Calculations on β-Si3N4 (relaxed from P63) with WC yield a ΔE relative to P63/m of 0.00 meV per atom.